DFT results

compound & symmetry & case & functional & remark & vibrational energy ħω of He in the fixed host (lowest of three modes) [meV] & vibrational energy ħω of He in the fixed host (middle of three modes) [meV] & vibrational energy ħω of He in the fixed host (highest of three modes) [meV] \\
\hline
titanium aluminide & P4/mmm & bound He–vacancy pair, with the vacancy on the Al site,, He next to 5 Ti and 7 Al, one Ti atom moved from its own site to a site of Al & r2SCAN & run without spin, though r2SCAN would give the crystal moments & 34 & 41 & 49 \\